First-principles data

We ran rev-vdW-DF2 on the band of the bend of OH bonded to Sn (mixed with the bend of OH bonded to Si; one mode per cell) at the reacting site after the step Sn-O-H* + HfCl4 → Sn-O-HfCl3* + HCl (earlier: SnCl4 binds at O-H and loses Cl as HCl, then H2O replaces the grafted group's Cl with OH, releasing HCl (three times)) on hydroxylated (101) face of α-cristobalite SiO2 with 4.9 OH nm⁻² present as single silanols (1.6 nm² per periodic cell) (remark: not checked against measurements; the product may have lower forms) and found that its IR band intensity per simulation cell (electric field along the surface normal) is 10 km/mol.